transition-state theory on HSE06-D3(BJ)//r2SCAN+rVV10 run on amorphous SiO2 surface with an OH density of 4.1 nm⁻², MoO2Br2 adsorbed on a full inhibitor layer of bis(dimethylamino)dimethylsilane (bound by SiMe2(NMe2)2 + H* → SiC4H12N* + C2H7N; 2.1 per nm²), 1.45 nm² cell (remark: not checked against measurements; one patch of a glass that a learned potential made; the slab has a lower form; with estimated vibrations) finished: Arrhenius activation energy of molecular desorption (400 °C) = 0.79 eV, log10 of the rate constant of molecular desorption in s⁻¹ (250 °C) = 10.5, log10 of the rate constant of molecular desorption in s⁻¹ (400 °C) = 12.2